Computed values

At the DFT (r2SCAN) level, tetragonal SrFe4Si6 [I-42m] shows a principal component of the electric field gradient at the strontium site of 7.61 ×10²¹ V/m², a η of the EFG at Sr of 0.12, a modulus of the strontium nuclear quadrupole coupling e²Qq/h of 56.1 MHz, a highest zero-field quadrupole resonance frequency of the Sr nuclei of 9.34 MHz, a principal component of the electric field gradient at the iron site of -5.60 ×10²¹ V/m² and a η of the EFG at Fe of 0.47.
At the DFT (r2SCAN) level, triclinic SrCaBiAmO6 [P-1] shows a principal component of the electric field gradient at the strontium site of -4.54 ×10²¹ V/m², a η of the EFG at Sr of 0.38, a modulus of the strontium nuclear quadrupole coupling e²Qq/h of 33.4 MHz, a highest zero-field quadrupole resonance frequency of the Sr nuclei of 5.51 MHz, a principal component of the electric field gradient at the calcium site of -3.75 ×10²¹ V/m² and a η of the EFG at Ca of 0.42.
According to r2SCAN+U, monoclinic LaMnTeO6 [C2/c] has a principal component of the electric field gradient at the lanthanum site of -11.6 ×10²¹ V/m², a η of the EFG at La of 0.23, a modulus of the lanthanum nuclear quadrupole coupling e²Qq/h of 57.9 MHz, a highest zero-field quadrupole resonance frequency of the La nuclei of 12.4 MHz, a principal component of the electric field gradient at the manganese site of -4.89 ×10²¹ V/m² and a η of the EFG at Mn of 0.43.
At the r2SCAN+rVV10 level, monoclinic C12H10Li2O6 [C2/c] shows a principal component of the electric field gradient at the lithium site of 0.116 ×10²¹ V/m², a η of the EFG at Li of 0.26, a modulus of the lithium nuclear quadrupole coupling e²Qq/h of 0.112 MHz and a highest zero-field quadrupole resonance frequency of the Li nuclei of 0.056 MHz.
At the r2SCAN+rVV10 level, orthorhombic CsKPtSe2 [Imm2] shows a principal component of the electric field gradient at the cesium site of 7.99 ×10²¹ V/m², a η of the EFG at Cs of 0.51, a modulus of the cesium nuclear quadrupole coupling e²Qq/h of 0.663 MHz, a highest zero-field quadrupole resonance frequency of the Cs nuclei of 0.138 MHz, a principal component of the electric field gradient at the potassium site of -1.44 ×10²¹ V/m² and a η of the EFG at K of 0.88.
According to r2SCAN+rVV10, La2BiCuSe5 [Cmc21] has a principal component of the electric field gradient at the bismuth site of -1.96 ×10²¹ V/m², a η of the EFG at Bi of 0.60, a modulus of the bismuth nuclear quadrupole coupling e²Qq/h of 20.0 MHz, a highest zero-field quadrupole resonance frequency of the Bi nuclei of 3.24 MHz, a principal component of the electric field gradient at the copper site of 4.14 ×10²¹ V/m² and a η of the EFG at Cu of 0.28.
At the DFT (r2SCAN) level, orthorhombic BaRhSi2 [Cmcm] shows a principal component of the electric field gradient at the silicon site of 2.37 ×10²¹ V/m² and a η of the EFG at Si of 0.49.
At the r2SCAN+rVV10 level, Tl4SnSe4 [P21/c] shows a principal component of the electric field gradient at the tin site of -1.36 ×10²¹ V/m² and a η of the EFG at Sn of 0.83.
At the DFT (r2SCAN) level, orthorhombic WCoNiRu [Pmmm] shows a principal component of the electric field gradient at the tungsten site of 2.02 ×10²¹ V/m², a η of the EFG at W of 0.68, a principal component of the electric field gradient at the cobalt site of 2.39 ×10²¹ V/m², a η of the EFG at Co of 0.58, a modulus of the cobalt nuclear quadrupole coupling e²Qq/h of 24.3 MHz and a highest zero-field quadrupole resonance frequency of the Co nuclei of 5.02 MHz.
According to r2SCAN+rVV10, monoclinic La2BC [C2/m] has a principal component of the electric field gradient at the boron site of -1.91 ×10²¹ V/m², a η of the EFG at B of 0.07, a modulus of the boron nuclear quadrupole coupling e²Qq/h of 1.87 MHz, a highest zero-field quadrupole resonance frequency of the B nuclei of 0.938 MHz, a principal component of the electric field gradient at the carbon site of -1.90 ×10²¹ V/m² and a η of the EFG at C of 0.15.
At the DFT (r2SCAN) level, tetragonal NbNi4As2 [P42/mnm] shows a principal component of the electric field gradient at the niobium site of -2.63 ×10²¹ V/m², a η of the EFG at Nb of 0.12, a modulus of the niobium nuclear quadrupole coupling e²Qq/h of 20.3 MHz, a highest zero-field quadrupole resonance frequency of the Nb nuclei of 3.38 MHz, a principal component of the electric field gradient at the nickel site of -3.50 ×10²¹ V/m² and a η of the EFG at Ni of 0.68.
According to DFT (r2SCAN), cubic V6PdPt [Pm-3] has a principal component of the electric field gradient at the vanadium site of 0.95 ×10²¹ V/m², a η of the EFG at V of 0.90, a modulus of the vanadium nuclear quadrupole coupling e²Qq/h of 1.19 MHz, a highest zero-field quadrupole resonance frequency of the V nuclei of 0.233 MHz, a principal component of the electric field gradient at the palladium site of -0.24 ×10²¹ V/m² and a η of the EFG at Pd of 0.22.
According to DFT (r2SCAN), Pt6AgZn10 [P-31m] has a principal component of the electric field gradient at the silver site of 7.90 ×10²¹ V/m² and a η of the EFG at Ag of 0.00.
At the DFT (r2SCAN) level, trigonal Ca2IrZn6 [P-3m1] shows a principal component of the electric field gradient at the calcium site of 1.40 ×10²¹ V/m², a η of the EFG at Ca of 0.00, a modulus of the calcium nuclear quadrupole coupling e²Qq/h of 1.38 MHz, a highest zero-field quadrupole resonance frequency of the Ca nuclei of 0.296 MHz, a principal component of the electric field gradient at the zinc site of -5.16 ×10²¹ V/m² and a η of the EFG at Zn of 0.20.
At the DFT (r2SCAN) level, monoclinic Na2Tl2B10O17 [C2/c] shows a principal component of the electric field gradient at the sodium site of -1.28 ×10²¹ V/m², a η of the EFG at Na of 0.54, a modulus of the sodium nuclear quadrupole coupling e²Qq/h of 3.22 MHz, a highest zero-field quadrupole resonance frequency of the Na nuclei of 1.69 MHz, a principal component of the electric field gradient at the thallium site of 7.19 ×10²¹ V/m² and a η of the EFG at Tl of 0.52.
According to r2SCAN+rVV10, monoclinic Sr2AgSb2 [C2/m] has a principal component of the electric field gradient at the silver site of 14.9 ×10²¹ V/m² and a η of the EFG at Ag of 0.26.